Simulation summary

Compound & Symmetry & Case & Functional & Remark & Result \\
\hline
niobium trialuminide & No. 139 & Mg atom occupying an Al lattice site, Al site (2b) in the TiAl3-type structure & DFT-PBEsol & not checked against measurements & formation energy above that of the most favorable Mg site, at the Al-rich extreme where the formation energy of a native defect falls to zero 1.15 eV; formation energy above that of the most favorable Mg site, at the Nb-rich extreme where the formation energy of a native defect falls to zero 0.00 eV; formation energy relative to the most stable Mg site, at the midpoint of the chemical potential range 0.00 eV \\
layer of C adatoms on the (0001) surface of Ru & - & periodic surface cell of 1.02 square nanometres & optB88-vdW//rev-vdW-DF2 & - & adlayer formation energy per adsorbate at 13.8/nm², with gaseous CH$_{4}$ and H$_{2}$ as reference states 2.49 eV; adlayer formation energy per adsorbate at 15.7/nm², with gaseous CH$_{4}$ and H$_{2}$ as reference states 2.72 eV \\
the reaction Cu(cyclo[CH2CH2CHCHCH2CHCHCH])* → Cu* + cyclo[CH2CH2CHCHCH2CHCHCH]* on Cu(111) & - & - & optB88-vdW//rev-vdW-DF2 & this method puts whole depositions too far uphill & reaction energy E$_{rxn}$, non-interacting separate adsorbates 0.40 eV \\
SiH$_{4}$ adsorbed on the clean β-Si$_{3}$N$_{4}$(0001) surface & - & coverage 0.67 per nm², reacted: split into SiH3 (on N and Si) and H (on Si), 1 Si-H bond opened & ωB97M-V//r2SCAN+rVV10 & not checked against measurements; the surface is metastable, as it has a lower form; other products may be lower & reaction energy for chemisorption from the gas, with reaction at the surface (negative = exothermic) -3.95 eV \\
V_O near the m-HfO$_{2}$(001)/a-SiO$_{2}$ interface & - & 6.0 Å into the amorphous SiO2 from interface 1, total charge 0, reaction: Si-Si + a free H atom → Si• + H-Si, or a bridge of H & RPBE + transition-state theory with a kT/h prefactor & one path at one site in one model; not checked against measurements & lg(k$_{f}$/s⁻¹), ZPE-corrected, at 125 °C 11.0; lg(k$_{f}$/s⁻¹), ZPE-corrected, at 400 °C 12.0; log10 k$_{r}$ (s⁻¹, ZPE-corrected, T = 125 °C) 3.7; log10 k$_{r}$ (s⁻¹, ZPE-corrected, T = 400 °C) 7.7 \\
isolated slab of 6 cation layers cleaved from bulk rutile SnO$_{2}$ (P42/mnm) along the (100) plane & - & 2 adsorbed HF per face in a 2×1 cell (30 Å²) & r2SCAN+rVV10 & not checked against measurements & mean bond length in cation plane 1 from each surface, averaged over both sides 2.043 Å; mean bond length in cation plane 2 from each surface, averaged over both sides 2.061 Å; mean bond length in cation plane 3 from each surface, averaged over both sides 2.060 Å \\
polar orthorhombic (Pca21) HfO2 with Sr on 3.12% of the cation sites and compensating vacancies on 1.56% of the O sites & - & (001) film at 0% biaxial strain, one quasi-random Hf31SrO63 cell & r2SCAN+rVV10 & - & density 10.312 g/cm³; effective infrared-active mode frequency 306 cm-1 \\
clean amorphous InGaZnO$_{4}$ surface & - & Si atom (bonded to 3 Cl and Si, and to O of the surface) of intact adsorbed Si2Cl6, adsorption density 0.86 nm⁻² & r2SCAN ΔSCF on r2SCAN+rVV10 geometries & its lab check passed, but had no case like this; one small patch, and a learned potential made the glass; at best metastable, as a reacted form is lower & Si 2p3/2 binding energy (referenced to the vacuum level of the adsorbate-free surface, calibrated to one measured line) 108.65 eV \\
HZO & No. 7 & N atom occupying an O lattice site, polar orthorhombic phase, Hf and Zr in alternate (001) planes, charge +1, on the O site with 2 Hf at 2.04 to 2.13 Å and 1 Zr at 2.17 Å, atom: O with 1 N at 1.54 Å, 1 Hf at 2.03 Å and 1 Zr at 2.15 Å, 1.5 Å from the defect & HSE06 ΔSCF on r2SCAN geometries & such values missed their lab check & ΔE$_{B}$(O 1s) relative to the same site in the perfect lattice 1.91 eV; O 1s core-level shift with respect to the site-averaged pristine bulk value 1.67 eV \\
amorphous Al2O3 with 7.2 OH per nm² & - & reaction OH* + iPrOH → OiPr* + H2O (iPrOH = isopropanol), 1.11 nm² cell, gas at 10 Pa & transition-state theory on r2SCAN+rVV10 & this method missed its lab check on sticking probabilities; one patch of a glass that a learned potential made; the slab has a lower form & Arrhenius activation energy of the surface reaction starting from the adsorbed state at 250 °C 0.89 eV; log10 of the prefactor of the reaction from the adsorbed state in s⁻¹ at 250 °C 12.2; common logarithm of the forward reaction rate coefficient (per second, from the adsorbed state) at 250 °C 3.6; decadic logarithm of the reverse reaction rate constant, k in s⁻¹, at 250 °C 8.4; log10 of the reactive uptake coefficient at 250 °C -2.9 \\
Ga(NEt2)3 adsorbed on α-cristobalite SiO2(101) with 4.9 single silanols per nm² & - & not dissociated, surface concentration 0.61E14 cm-2 & r2SCAN+rVV10 & at best metastable, as a reacted form is lower in r2SCAN+rVV10 & Bader charge on the adsorbate (net, positive for electron loss) 0.18 e; vacuum level shift upon adsorption -1.16 eV \\
isolated slab of 6 cation layers cleaved from bulk rutile TiO$_{2}$ (P42/mnm) along the (100) plane & - & 3 adsorbed HF per face in a 2×2 cell (54 Å²) & r2SCAN+rVV10 & not checked against measurements & average bond distance of surface fluorine coordinated by 1 cation 1.82 Å; average partial charge (Bader) on surface F attached to 1 cation -0.66 e; average bond length of 2-fold coordinated surface F 2.00 Å; Bader partial charge averaged over surface fluorine atoms bridging 2 cations -0.73 e; average bond length of 2-fold coordinated surface O 1.83 Å; Bader partial charge averaged over surface oxygen atoms bridging 2 cations -1.03 e \\
5-atom Sn cluster on clean Si(100), p(2×2) asymmetric-dimer reconstruction & - & adsorption only, no surface reaction & DFT-PBEsol & the same calculation in r2SCAN+rVV10 missed its lab check; the flat form isn't level & energy of the heaped or upright form less the flat-lying form 1.28 eV \\
amorphous oxide with a metal composition of In:Ga:Zn = 2:1:3 & - & O atom (neighbours Zn at 2.10 Å (which has 5 O), In at 2.20 Å (5 O), In at 2.27 Å (5 O), In at 2.33 Å (6 O); 2.66 Å from the defect) at an O vacancy (charge +2; the missing O was bonded to 2 In and 2 Zn; nearest metals Zn at 2.5 Å, Zn at 2.5 Å, In at 2.5 Å, In at 3.0 Å and Zn at 3.1 Å) & DFT-r2SCAN & not checked against measurements; a learned potential made the glass; without the cell's charged background, about 0.2 eV higher per unit of positive charge; with the core hole its sign may differ & O 1s binding energy shift without final-state effects, relative to the O average in the defect-free film 0.35 eV; initial-state O 1s core-level binding energy shift relative to the same atom in the defect-free structure 0.60 eV \\
silicon carbide & No. 186 & 4H, compression ∥ [10-10], uniaxial stress condition & HSE06 on r2SCAN geometries & on a coarse k-mesh that may miss the band edges & band gap at the r2SCAN maximum stress 0.00 eV \\
clean (110) facet of Mo & - & reaction MoCp2H2 → MoH(C5H5)2* + H* (MoCp2H2 = bis(cyclopentadienyl)dihydridomolybdenum) at a full inhibitor layer of butanethiol (bound by BuSH → C4H9S* + ½ H2; 5.9 per nm²), less one molecule per cell,, supercell area 1.54 nm², p$_{gas}$ = 10 Pa & transition-state theory on rev-vdW-DF2//r2SCAN+rVV10 & not checked against measurements; from a constrained structure, not a true saddle; the inhibitors move aside, over an unknown barrier; the top may be a constrained point on the way into the layer; with estimated vibrations & common logarithm of the forward reaction rate coefficient (per second, from the adsorbed state) at 250 °C -2.0 \\